First-principles data

## Na2LiNbO4 [#4]
DFT-r2SCAN results
net magnetic moment: 0.00 μB/atom

## K2MnPdCl6 [#14]
r2SCAN+U results
volume: 24.4 Å³/atom

## Na2CdSiS4 [#31]
DFT-HSE06 results
volume: 24.6 Å³/atom

## YAl [Cmcm]
DFT-PBE results
volume: 24.8 Å³/atom